DFT results

optB88-vdW//rev-vdW-DF2 predicts that the RhCl(PF3)2 + B → Rh(PF3)2 + BCl reaction with all species adsorbed on Rh(100) (remark: the same calculation in rev-vdW-DF2 missed its lab check; a bond is so stretched that an adsorbate may be little more than its pieces; the barrier may be far too high, as the path may not begin at the reactant's lowest pose) has an activation barrier from reactants adsorbed at infinite separation of 0.91 eV.